Calculated properties

Crystal  Space group  Case  Theory  Remark  Result
ordered W0.5Mo0.5O3  R3m, rhombohedral  uniaxially strained by +1% along [0001]  PET-MAD-S 1.6 (machine-learned potential)  -  lowest zone-centre optic mode frequency (negative when imaginary) -57.18 cm⁻¹
ordered Cs0.5Rb0.5HCl2  I422, tetragonal  -  GGA-PBEsol  -  lowest zone-centre optic mode frequency (negative when imaginary) 38.12 cm⁻¹; average high-frequency dielectric constant 2.558; directionally averaged long-wavelength refractive index 1.599; birefringence n_∥ − n_⊥ relative to the optic axis -0.108
RhTi3  Pm-3m, cubic  -  PET-OMat-S (machine-learned potential)  -  lowest zone-centre optic mode frequency (negative when imaginary) 111.7 cm⁻¹
CsF6Rh  R-3, rhombohedral  -  SevenNet-0 (machine-learned potential)  -  lowest zone-centre optic mode frequency (negative when imaginary) 62.43 cm⁻¹
L12 Pt3Ag  Pm-3m  +1% uniaxial strain along [110]  r²SCAN  -  lowest zone-centre optic mode frequency (negative when imaginary) 116.5 cm⁻¹
CdPb2SnTe4  P4mm, tetragonal  -  HSE  -  lowest zone-centre optic mode frequency (negative when imaginary) -48.19 cm⁻¹
NbRu2Ta2W  Cmmm, orthorhombic  at 5 GPa  HSE  -  lowest zone-centre optic mode frequency (negative when imaginary) 104.8 cm⁻¹
HfMg3Pd4  P4/mmm, tetragonal  -  PET-OMat-S (machine-learned potential)  -  lowest zone-centre optic mode frequency (negative when imaginary) 55.84 cm⁻¹
L10 titanium aluminide  -  +2.4% shear deformation between [001] and [110]  GGA-PBEsol  -  lowest zone-centre optic mode frequency (negative when imaginary) 266.8 cm⁻¹
Pd2B  Pnnm  +2% uniaxial strain along [001]  HSEsol  -  lowest zone-centre optic mode frequency (negative when imaginary) 102.3 cm⁻¹
IrN2PdSr2  Pmmm, orthorhombic  -  MACE-MPA-0 (machine-learned potential)  -  lowest zone-centre optic mode frequency (negative when imaginary) 50.15 cm⁻¹
Ta2VMoGa2  P-4m2  -  HSE  -  lowest zone-centre optic mode frequency (negative when imaginary) 57.04 cm⁻¹
F6InNaSn  P312, trigonal  (0001) biaxial strain, ε = -0.5%  r²SCAN  -  lowest zone-centre optic mode frequency (negative when imaginary) 47.92 cm⁻¹
chalcopyrite silver indium telluride  -  at 1.5 GPa  HSE  -  lowest zone-centre optic mode frequency (negative when imaginary) 28.22 cm⁻¹
τ-MnAl  P4/mmm  -  HISS  doubtful  lowest zone-centre optic mode frequency (negative when imaginary) 221.3 cm⁻¹
GeO4Ti  Cmmm, orthorhombic  uniaxially strained by -0.75% along [001]  GGA-PBEsol  -  lowest zone-centre optic mode frequency (negative when imaginary) 123.7 cm⁻¹; direction-averaged lattice contribution to the thermal conductivity at room temperature 20.49 W/(m K); average lattice thermal conductivity of the isotopically pure crystal at room temperature 20.86 W/(m K)